Simulation summary

Crystal	Space group	Case	Method	Remark	Result
silicon	-	As–Zn complex (As<sub>Si</sub>–Zn<sub>Si</sub>), total magnetic moment 1 μB for q = 0 and 0 μB for q = -1	DD-r2SCAN + one-dimensional multiphonon theory with HSE06 coupling	from an extrapolated curve; other routes probably dominate; such values missed their lab check badly, and real capture can be far faster	electron-capture cross section of the 0 charge state at 300 K, direct multiphonon process 3e-24 cm²
a-InZnO (In:Zn = 1:1)	-	Zn atom (bonded to 4 O; 2.82 Å from the defect) at an O vacancy holding one H (charge -1; as H on metal; the missing O was bonded to 3 In; nearest metals In at 2.1 Å, In at 2.2 Å, In at 2.3 Å, Zn at 3.1 Å and Zn at 3.2 Å)	HSE06 on r2SCAN geometries	such values missed their lab check; a learned potential made the glass; it may ionize in a larger cell; metals trap two of the electrons, and in HSE06 such forms are almost never as stable as charge +1	⁶⁷Zn quadrupole coupling C_Q (eQV_zz/h) 22.1 MHz
amorphous Ga-Zn oxide (Ga:Zn = 5:1)	-	O atom (bonded to 1 Ga and 3 Zn; 3.07 Å from the defect) at interstitial H (charge -1; as H on metal; nearest metals Zn at 1.6 Å, Ga at 1.7 Å, Ga at 3.0 Å, Ga at 3.1 Å and Ga at 3.6 Å)	DFT-r2SCAN	not checked against measurements; a learned potential made the glass; usually not the lowest form at this charge; without the cell's charged background, about 0.2 eV higher per unit of positive charge; with the core hole its sign may differ	initial-state O 1s core-level shift (CLS) from the mean O binding energy in the defect-free film -0.40 eV; O 1s binding energy shift in the initial-state approximation, relative to the same atom without the defect -0.07 eV
zirconium mononitride	Fm-3m, No. 225	Hf_Zr at the (111) CTB with a cation twin plane	PBEsol on r2SCAN geometries	not checked against measurements	E<sub>seg</sub> at the site nearest the fault plane, negative for binding 0.076 eV; E<sub>seg</sub> at the most stable site near the fault, negative for binding -0.045 eV
SiMe3(NMe2) adsorbed on fluorinated bixbyite Y2O3(111), with 9.3 F per nm²	-	coverage 0.52 × 10¹⁴ cm⁻², molecular state	r2SCAN+rVV10	one of several forms of this termination	adsorption-induced deformation energy of the surface 0.18 eV; adsorbate distortion energy 0.21 eV; adsorbate-surface interaction energy E<sub>int</sub> at the adsorbed geometry -1.40 eV; non-local dispersion part of the adsorption energy -0.46 eV
Zn2SnO4 (P4122) with Ce on 25% of the Sn sites (3.1×10²¹ cm⁻³)	-	periodic array of neutral dopants, at the undoped r2SCAN lattice, no spin-orbit coupling	HSE06 on r2SCAN geometries	this method missed its lab check; other states lie between the host-like edges	computed E<sub>g</sub>(doped) − E<sub>g</sub>(undoped), taken between host-like band edges 0.320 eV
alpha-cristobalite SiO<sub>2</sub> (101) surface, single silanol coverage 4.9 /nm²	-	reaction O-WCl4* + H2S → O-WCl3(SH)* + HCl (co-reactant's ligand exchange; following O-H* + WCl5 → O-WCl4* + HCl; the grafted W is bonded to one O and one OH of the surface), 1.63 nm² slab cell	r2SCAN+rVV10	the saddle may be that of another motion	lower limit of the transition-state imaginary frequency 97 cm^-1
barium fluoride	Fm-3m, No. 225	brittle cleavage parallel to the (100) crystallographic plane, fluorite structure, the atoms of one plane divided between the two faces, both surfaces F-terminated	r2SCAN+rVV10 on r2SCAN geometries	not checked against measurements	work of cleavage into two relaxed (1×1) surfaces 1.671 J/m2
β-PbF2(111)	-	reaction Pb(PMe3)* + PMe3(g) → Pb(PMe3)2* at a top Pb atom (originally bonded to 7 F), 1.35 nm² cell	rev-vdW-DF2//r2SCAN+rVV10	not checked against measurements; a state may be metastable; crowded by its periodic images	reaction energy of ligand uptake 0.90 eV
reconstructed clean monoclinic HfO<sub>2</sub>(001) in which each replaced O then gave way to 2 F, at 11.4 per nm²	-	recoil ejection of HfF from the surface, collective outward-normal kick to HfF including bridging ligands, 2 Hf-O, 4 Hf-F and 1 F-Hf surface bonds, Hf 1.22 Å below the highest atom, 1.06 nm² cell, 0 K	PBEsol on r2SCAN geometries	not checked against measurements	neutral HfF removal energy at frozen geometry 21.77 eV
indium(III) arsenide	-	interstitial Ni atom	DD-RSH-CAM	a lower state may be missing; a further charge may be stable; this method missed its lab check	highest stable defect charge state 2 e; q<sub>min</sub> (lowest stable charge state) 0.00 e
freestanding anatase-phase (I41/amd) TiO<sub>2</sub> nanosheet with (101) faces and 4 cation layers	-	2×1 cell, on both faces each of 1 O replaced by 2 Cl, 39 Å² cell	r2SCAN+rVV10	the same calculation in HSE06 missed its lab check; the k-mesh can miss a band edge	IE from the bulk valence band edge (two-face mean) 8.79 eV
a-GaZnO (Ga:Zn = 2:1)	-	Ga atom (bonded to 4 O at 1.80 to 1.88 Å), quenched sample no. 7, free of defects	r2SCAN with semicore states	such values missed their lab check; a learned potential made the glass	⁷¹Ga quadrupole coupling C_Q (eQV_zz/h) -10.5 MHz
gaseous WCl5(AsH3)	-	name: (arsine)pentachlorotungsten	G0W0@ωB97X-D3(BJ)//ωB97X-D3(BJ)	not checked against measurements	ionization energy of occupied level 19, counted from the highest, degenerate levels grouped 25.5 eV
(Bi, Na) co-doped BaZrO<sub>3</sub> perovskite (1 Bi and 1 Na on Ba sites per 8 f.u.)	-	most stable of the arrangements considered, mechanically free, symmetry Pm, pseudocubic a, b, c from shortest to longest	DFT (LDA)	the same calculation in r2SCAN+rVV10 missed its lab check; the cell is polar, so this may be a frozen ferroelectric's response	frequency of the a-polarised soft phonon 123 cm^-1; soft TO mode frequency for E ∥ b 68 cm^-1; frequency of the c-polarised soft phonon 124 cm^-1; relative contribution of the soft mode to the lattice dielectric constant along a 0.12; b-axis soft-mode contribution normalized to the b-axis ionic dielectric constant 0.15; c-axis soft-mode contribution normalized to the c-axis ionic dielectric constant 0.14
clean Co(0001)	-	ordered monolayer of the alcohol C18H38O (R-OH → RO* + ½ H2, R = octadecyl), packing density 4.76 molecules/nm², 1 per supercell	optB88-vdW on rev-vdW-DF2 geometries	not checked against measurements; noisy by about 0.05 eV	work function of the unfunctionalized surface 5.25 eV